Calculated properties

- one Pd atom on free-standing graphene with a single C vacancy, at 4% biaxial tension: rev-vdW-DF2 on r²SCAN+rVV10 geometries (remark: not checked against measurements; the saddle is unconfirmed; leaving the opening costs more) barrier to pass through the sheet from where it lands 1.83 eV